Simulation summary

According to rVV10+SOC, La₂Ru₂Ir₂AsP₃ (C2) has a formation energy of -0.85 eV per atom.
According to GAM, Hg₂Zn₅Cd₃S₂Te₈ (P1) has a formation energy of -0.31 eV per atom.
According to HSE06, Ca₄Ga₂Al (R3̄m) (remark: doubtful: it includes the strain energy of another functional's geometry) has a formation energy of -0.27 eV per atom.
According to r2SCAN+rVV10, ordered GeS₀.₂₅Se₀.₇₅ (Cmc2₁) has a formation energy of -0.24 eV per atom.
At the PET-OMAD-S+D3(BJ) (machine-learned potential) level, an ultrathin sheet of ZrSnS₄ (Pmc2₁) (1L) shows a formation energy of -0.95 eV per atom.
At the r²SCAN level, MnCr₃Al₄B₄ (Cm) (remark: doubtful: it includes the strain energy of another functional's geometry) shows a formation energy of -0.25 eV per atom.
At the r2SCAN+rVV10 level, Na3CrSiCO7 (P21/m) shows a formation energy of -2.31 eV per atom.
According to PBEsol, Y4Ir7Ge6 (Im-3m) has a formation energy of -0.90 eV per atom.
At the SevenNet-0+D3(BJ) (machine-learned potential) level, Ba4Sn3GeO12 (P1) shows a formation energy of -2.26 eV per atom.
According to rVV10, BaSbSe2F (P21/c) has a formation energy of -1.80 eV per atom.
According to r²SCAN, RhCoPt₂ (R3̄m) (remark: doubtful) has a formation energy of -0.04 eV per atom.
At the PBEsol level, FrGaSSe (P1̄) shows a formation energy of -0.99 eV per atom.